DFT-PBEsol run on CuCdGaS3 [Cm, #8], carriers: holes, per-atom: 0.05 finished: superconducting temperature with 0.05 holes per atom = 0.0 K, superconducting temperature by anisotropic theory with 0.05 holes per atom = 0.0 K, electron-phonon coupling λ with 0.05 holes per atom = 0.10, logarithmic mean energy of the phonons that couple with 0.05 holes per atom = 12.4 meV